* a-Al2O3/a-InGaZn4O7 stack, added Al atom (bonded to 5 O at 1.78 to 2.03 Å; 2.3 Å into the amorphous InGaZn4O7 from the interface) at Al on Zn's site with added H (charge +2; 2.2 Å into the amorphous InGaZn4O7 from the interface) in a stack: r²SCAN ΔSCF on HSE06 geometries (remark: atoms' shifts narrowly missed their lab check; one small model of the interface; includes a wider rearrangement of the stack; the frozen core made Al's shifts 12% off in test molecules; includes this model's interface dipole) Al 2p core-level shift with respect to the mean binding energy in the interior of a-Al2O3 without the defect 0.43 eV
* pristine (-111) facet of m-HfO2, one impact of a neutral 25 eV Cl atom, incident along the normal, aimed at a point 0.1 Å from the highest Hf atom, on a line that passes 1.69 Å from O at the top and 0.10 Å from Hf 0.9 Å below the top, slab at 0 K, at the moment of the greatest force on the projectile: RPBE on r²SCAN geometries (remark: not checked against measurements; one trajectory, not a mean) potential energy referenced to the undisturbed surface and a distant projectile 21.34 eV
* SiCl3F* → SiCl2F* + Cl* on the Si-terminated TaSi2(10-12) surface: optB88-vdW//rev-vdW-DF2 (remark: not checked against measurements) ΔE of reaction with adsorbates at infinite separation -0.88 eV
* OH⁻-mediated Si–O bond breaking with N(CH3)4⁺ participation in the SiO2 model compound Si(OSiH3)F2-OSiH3 in water, 3 extra explicit H2O, [preassociated etchant] = 1 M, associative alternative to the lowest-energy path found: PBE0-D3(BJ)/SMD//B3LYP-D4 (remark: this method missed its lab check) Gibbs free energy barrier at 25 °C (largest rise from the reactants or any preceding minimum) 58.1 kJ/mol
* SiH2(NMe2)2 adsorbed on bare Mo(110), coverage 0.89 per nm², intact: vdW-DF2 (remark: the same calculation in r2SCAN+rVV10 missed its lab check) adsorption energy (negative if bound) -1.89 eV
* missing O atom with 2 H atoms added, near the boundary of amorphous SiO2 on amorphous InGaZnO4, 6.4 Å deep in a-InGaZnO4, measured from interface 1: hybrid DFT (HSE06) (remark: one site in one model; the passivant doesn't stay bonded at the defect; its depth differs with its charge; this method missed its lab check) isotropic 69Ga hyperfine parameter at the most spin-polarized atom in charge state +3 1863.9 MHz
* cyclo[CCH(O)CH2CH2CHCHCH2CH2](ads) + O(ads) → cyclo[CCH(O)CH2CH2CCHCH2CH2](ads) + OH(ads) on Ir(111): harmonic transition-state theory on optB88-vdW//rev-vdW-DF2 (remark: the same calculation in rev-vdW-DF2 missed its lab check on barriers) log10 of the forward rate constant in site⁻¹ s⁻¹ at 200 °C and unit coverages 0.1, log10 of the forward rate constant in site⁻¹ s⁻¹ at 300 °C and unit coverages 2.4, log10 of the forward rate constant in site⁻¹ s⁻¹ at 400 °C and unit coverages 4.1, log10 of the reverse reaction rate per site in s⁻¹ at unit coverages and 300 °C -0.3
* InGaZnO4 with an amorphous structure, O atom (bonded to 3 In and 1 Zn; 3.44 Å from the defect) at an O vacancy holding one H (charge -1; as H on metal; the missing O was bonded to 1 In, 2 Ga and 1 Zn; nearest metals Ga at 1.8 Å, Ga at 2.1 Å, In at 2.3 Å, Zn at 2.4 Å and In at 3.7 Å): HSE06 on r²SCAN geometries (remark: such values missed their lab check; a learned potential made the glass; metals trap two of the electrons, and in HSE06 such forms are almost never as stable as charge +1) oxygen-17 quadrupolar coupling C_Q 3.15 MHz
* individual Si atom on the (111) surface of Cu: DFT-PBEsol (remark: the same calculation in r2SCAN+rVV10 missed its lab check on barriers) minimum activation energy for surface diffusion by hopping 0.060 eV
* a-Si3N4 with 4.3 NH2/nm² and 4.3 NH/nm², butanoic acid adsorbed, surface cell area 1.16 nm²: transition-state theory on r²SCAN+rVV10 (remark: not checked against measurements; one patch of a glass that a learned potential made; the slab has a lower form) molecular desorption activation energy from the local Arrhenius slope at 250 °C 1.06 eV, log10 of the pre-exponential factor for molecular desorption in s⁻¹ at 250 °C 18.2, log10 of the first-order rate constant for molecular desorption in s⁻¹ at 150 °C 5.6, log10 of the first-order rate constant for molecular desorption in s⁻¹ at 250 °C 8.0, log10 of the first-order rate constant for molecular desorption in s⁻¹ at 350 °C 9.6, log10 of the first-order rate constant for molecular desorption in s⁻¹ at 450 °C 10.8
* gas-phase reaction Ti(OH)4 → Ti(OH)3 + OH: a collision-limit estimate on PBE0-D3(BJ) (remark: not checked against measurements) log10 of an upper bound on the high-pressure rate constant in s⁻¹ at 200 °C -28.9, log10 of an upper bound on the high-pressure rate constant in s⁻¹ at 300 °C -20.7, log10 of an upper bound on the high-pressure rate constant in s⁻¹ at 400 °C -15.0
* gaseous VBr3, name: vanadium tribromide: ωB97M-V//ωB97X-D3(BJ) energy change of the cation on relaxation from the neutral geometry -0.29 eV, E(anion//anion) − E(anion//neutral) -0.47 eV
* amorphous In-Ga-Zn oxide (In:Ga:Zn = 4:2:3), Ga atom (bonded to 4 O at 1.84 to 1.88 Å), defect-free, quenched sample 2: LAK on r²SCAN geometries (remark: such values missed their lab check; a learned potential made the glass) ⁷¹Ga quadrupole coupling C_Q (eQV_zz/h) -8.3 MHz
* gas-phase reaction GaH2I → GaHI + H: PBE0-D3(BJ) (remark: not checked against measurements) BDE at 298 K 306.7 kJ/mol, reaction entropy at 298 K and 1 bar 121 J/(mol K)
* pristine RuAl(110), Cl atom (in Cl2Sn; bonded to Sn) of reacted SnCl4 (split into Cl2Sn (on Ru) and 2 × Cl (on Al and Ru)), adsorption density 1.00 nm⁻²: r²SCAN on r²SCAN+rVV10 geometries (remark: other products may be lower) net Bader charge of the chlorine atom in the ground state -0.56 e
* alpha-quartz SiO2, Cu_i–C_Si complex, charge +2, spin 1/2, about C1 symmetry, nucleus: C with 3 O at 1.27 to 1.30 Å, part of the defect, 3.39 Å from the atom with the most spin: PBEsol on HSE06 geometries A_iso(¹³C) -0.04 MHz, b(¹³C) (where A∥ = a + 2b) 0.48 MHz, Voronoi spin population of the atom 0.000 electrons
* Rh–Pt pair (neutral atoms, isolated), lowest-lying state found, central collision (b = 0), energy in the centre-of-mass frame: scalar-relativistic LDA (remark: not checked against measurements) minimum internuclear distance at a collision energy of 300 eV 0.964 angstrom, minimum internuclear distance at a collision energy of 1000 eV 0.735 angstrom, minimum internuclear distance at a collision energy of 3000 eV 0.541 angstrom
* gaseous Ru(CO)5, name: pentacarbonylruthenium: ωB97M-V//ωB97X-D3(BJ) (remark: not checked against measurements) IP_vert 8.44 eV, adiabatic ionization energy (AIE) 7.39 eV, adiabatic electron affinity (AEA) 0.56 eV, E(neutral) − E(anion) at the anion's equilibrium geometry 1.77 eV
* TiAl3 in I4/mmm, vacancy-mediated migration of Ga, on the Al sublattice, in a pair with one Al vacancy: DFT (r2SCAN) (remark: not checked against measurements) E_b(solute–vacancy), with E_b > 0 for attraction 0.04 eV
* GaF3(01-12) carrying one additional GaF3 formula unit, reaction GaCl2* + F* + HCl(g) → GaCl3* + HF(g) at the added Ga atom (originally bonded to 6 F), 2.01 nm² supercell: HSE06-D3(BJ)//r²SCAN+rVV10 (remark: not checked against measurements) ΔE of ligand uptake -0.17 eV
* amorphous InGaZnO_x (In/Ga/Zn molar ratio 3/1/1), O atom (bonded to 1 In and 2 Ga; 2.70 Å from the defect) at an O vacancy holding one H (charge -1; as H on metal; the missing O was bonded to 2 In and 1 Zn; nearest metals Ga at 1.1 Å, Zn at 1.8 Å, Zn at 2.0 Å, In at 3.3 Å and Zn at 3.4 Å): LAK on r²SCAN geometries (remark: such values missed their lab check; a learned potential made the glass; it may ionize in a larger cell; metals trap two of the electrons, and in HSE06 such forms are almost never as stable as charge +1) oxygen-17 quadrupolar coupling C_Q 5.53 MHz
* aqueous cleavage of the Si-O bond of Si(OH)3-OCH3 (a cluster model of deposited SiO2) by acid hydrolysis with H3O⁺, associative pathway, 3 additional explicit waters, etchant concentration 1 mol/L: ωB97M-V/SMD//B3LYP-D4 (remark: this method missed its lab check; probably too high, as the hydronium must stay beside the bond) ΔG‡ component at 25 °C from the electronic energy in vacuum -45.3 kJ/mol, implicit solvation contribution to the free energy barrier at 25 °C 42.3 kJ/mol, ZPE correction to the activation free energy at 25 °C 10.6 kJ/mol, thermal enthalpy contribution to ΔG‡ at 25 °C -6.1 kJ/mol, entropic barrier −TΔS‡ at 25 °C 65.6 kJ/mol
* h-BN in P6_3/mmc, C_i: DD-RSH-CAM (remark: a lower state may be missing; this method missed its lab check) (-/2-) defect level above the top of the valence band 4.67 eV, (-/2-) defect level below the bottom of the conduction band 2.06 eV
* cell of 16 MgO formula units in the NaCl structure with 2 Be substituting for Mg, single SQS, (001) film under -2% biaxial strain, space group P1, pseudocubic axes a ≤ b: DFT-PBEsol (remark: the same calculation in PBEsol on the r2SCAN+rVV10 structure missed its lab check) high-frequency dielectric constant along a 3.16, ion-clamped dielectric constant along b 3.19, clamped-ion dielectric constant in the c direction 3.22
* SiMe3Cl adsorbed on TiN(111), with a full layer of NH in the places of the next N, coverage 1.08 per nm², intact: r²SCAN+rVV10 (remark: an idealized termination) smallest interatomic distance between non-bonded adsorbate H and surface H atoms 2.10 angstrom, largest change in Si–Cl bond distance upon adsorption 0.013 angstrom
* 4H-SiC, H_i–Mg_Si complex, 4H polytype, charge 0, spin 1/2, on the quasi-cubic site of Si, about C1 symmetry, nucleus: Mg with 1 H at 1.75 Å and 5 C at 2.00 to 2.60 Å, part of the defect, 2.07 Å from the atom with the most spin: hybrid DFT (HSE06) (remark: the sign means little, as η is near 1) e²qQ/h for ²⁵Mg -22.6 MHz, nuclear quadrupole coupling asymmetry η 1
* clean C54-TiSi2(001), reaction HfCpCl3 → HfCl3* + C5H5* (HfCpCl3 = trichloro(cyclopentadienyl)hafnium), surface cell area 1.57 nm²: r²SCAN+rVV10 (remark: this method missed its lab check on barriers; a higher saddle may lie on the way; includes a rearrangement of the surface; other bonds change too; the slab has a lower form) E_a from the adsorbed state 0.53 eV
* Ge dangling bond back-bonded to two Ge and one O near the GeO2/Ge(001) interface, 0.9 Å into the Ge from interface 1, total charge 0, reaction: Ge• + H2 → Ge-H + H: r²SCAN + transition-state theory with a kT/h prefactor (remark: one path at one site in one model; the released atom ends up bonded, not free; not checked against measurements) log10 of the zero-point-energy-corrected forward reaction frequency in Hz (s⁻¹) at 125 °C -1.5, log10 of the zero-point-energy-corrected forward reaction frequency in Hz (s⁻¹) at 400 °C 4.6
* wurtzite GaN in P63mc, interstitial Ag: DFT (r2SCAN) nearest-neighbour Ag–N distance, charge state +1 2.07 angstrom
* electron ionization of gaseous (SiCl3)2O with neutral loss of SiCl3O to leave SiCl3⁺ and 2 free electrons, parent molecule: hexachlorodisiloxane: ωB97M-V//ωB97X-D3(BJ) (remark: not checked against measurements) 0 K thermochemical threshold energy 13.69 eV
* Si site occupied by Mg in a stack of amorphous SiO2 between two Mo(110) contacts with an extra 1.8 O per nm², interface 1, a-SiO2 side, 3.2 Å from the electrode's surface plane, site bonded to 4 O, 8.9×10¹³ /cm²: DFT (r2SCAN) (remark: one site in one model; includes another atom's leaving its site; includes a wider rearrangement of the stack; only its sign was checked against measurements) shift in electron barrier height (positive if the EWF increases) -0.10 eV
* gas-phase reaction B(NHtBu)3 → B(NHtBu)2 + NHtBu: a collision-limit estimate on CCSD(T)//PBE0-D3(BJ) (remark: not checked against measurements) log10 of an upper bound on the high-pressure rate constant in s⁻¹ at 200 °C -30.8, log10 of an upper bound on the high-pressure rate constant in s⁻¹ at 300 °C -21.6, log10 of an upper bound on the high-pressure rate constant in s⁻¹ at 400 °C -15.2